With r2SCAN meta-GGA, we obtain for iridium-193 Mössbauer spectra of HfTa$_2$Ir$_9$ (No. 123) a mean isomer shift against Ir metal of 0.50 mm/s.
Calculations on iridium-193 Mössbauer spectra of Y$_2$ZrIr$_4$Ge$_3$ (No. 115) with r2SCAN meta-GGA yield a mean isomer shift against Ir metal of 0.39 mm/s.